{"formula": "ordered Mg0.5Hg0.5O", "sg": "R-3m", "xc": "RPA@r2SCAN", "formation energy [eV per atom]": -1.7}
{"formula": "AlIn3P3Sb", "sg": "Pm", "case": "uniaxial strain ε = +1.2% along [100]", "xc": "r2SCAN+SOC", "theoretical lowest direct band-gap energy E_dir [eV]": 0.533}
{"formula": "ordered BaZn0.5Cd0.5", "sg": "P4/mmm", "xc": "PBEsol", "formation energy [eV per atom]": -0.2}
{"formula": "Bi2CaS4", "sg": "Cmcm", "xc": "PET-OMat-S (machine-learned potential)", "remark": "without LO-TO splitting", "highest-frequency Γ mode without LO–TO splitting [1/cm]": 279}